Simulation summary

HfSi2O6 (#21) | rSCAN (remark: doubtful) | reciprocal of the direction-averaged inverse hole effective mass: 1.966 m0
Pb3Zn3TeS2Se3 (#157) | DFT (LDA) | reciprocal of the direction-averaged inverse hole effective mass: 0.645 m0
AlN, uniaxial [11-20] strain of +1% | DFT-PBEsol | reciprocal of the direction-averaged inverse hole effective mass: 0.653 m0 | strain energy: 0.984 meV atom⁻¹ | uniaxial stress (tension positive): 3.088 GPa
HfGeSi4O12 (#5), at a pressure of 6 GPa | DFT-PBEsol (remark: doubtful) | reciprocal of the direction-averaged inverse hole effective mass: 4.308 m0
rutile SnO2 | DFT-PBE | reciprocal of the direction-averaged inverse hole effective mass: 1.503 m0
Ga2SiO5 (#58), +0.5% (010) biaxial strain | DFT-PBE (remark: doubtful) | reciprocal of the direction-averaged inverse hole effective mass: 4.246 m0
Hf2ZrS6, sheet, isotropic in-plane strain of +1.5% | DFT-PBE | reciprocal of the direction-averaged inverse hole effective mass: 0.265 m0
BaSr2Ti3O9 (P4/mmm) | DFT-r2SCAN (remark: doubtful) | reciprocal of the direction-averaged inverse hole effective mass: 1.211 m0
Mg2GeO4 (#164), -0.5% (0001) biaxial strain | DFT-r2SCAN | reciprocal of the direction-averaged inverse hole effective mass: 5.115 m0
Sc2LaAlO6 (#146), at a pressure of 6 GPa | DFT-PBE | reciprocal of the direction-averaged inverse hole effective mass: 2.003 m0
BaPbSn2O6 (#123), uniaxial [001] strain of +1% | DFT-PBE (remark: doubtful) | reciprocal of the direction-averaged inverse hole effective mass: 1.477 m0
ZrTi3O8 (#21) | DFT-PBE (remark: doubtful) | reciprocal of the direction-averaged inverse hole effective mass: 2.599 m0
CrI2 (#4), +1.5% (010) biaxial strain | PBE+D3(BJ) (remark: doubtful: the gap is so narrow that the bands may be inverted) | reciprocal of the direction-averaged inverse hole effective mass: 1.936 m0
YScGaN3 (#44), -3% (001) biaxial strain | DFT-PBEsol | reciprocal of the direction-averaged inverse hole effective mass: 0.472 m0 | strain energy: 28.46 meV atom⁻¹ | mean in-plane stress (negative in compression): -13.13 GPa
In6TeS5, sheet, -1.5% uniaxial strain along the shortest lattice vector | DFT-PBEsol (remark: doubtful) | reciprocal of the direction-averaged inverse hole effective mass: 3.253 m0
GeSi2O6 (C2), -1.6% uniaxial strain along [001] | DFT-PBEsol (remark: doubtful) | reciprocal of the direction-averaged inverse hole effective mass: 3.120 m0